Calculated properties

ωB97M-V//PBE0-D3(BJ) run on gas-phase reaction P(OEt)3 + H2O → P(OH)(OEt)2 + EtOH (remark: not checked against measurements; the barrier from the reactants' complex may be much higher) finished: enthalpy of activation at 298 K (one step, relative to separated reactants) = 152.5 kJ mol⁻¹, single-step Gibbs energy of the transition state relative to separated reactants at 298 K and 1 bar = 201 kJ mol⁻¹, single-step Gibbs energy of the transition state relative to separated reactants at 500 K and 1 bar = 234 kJ mol⁻¹, single-step Gibbs energy of the transition state relative to separated reactants at 700 K and 1 bar = 266 kJ mol⁻¹